Computed values

formula  space group  method  calculated minimum direct energy gap [eV]  calculated band gap with SOC [eV]  calculated direct band gap with SOC [eV]
PaNaS3  R-3, #148  HSE06 hybrid DFT  3.23  2.97  3.05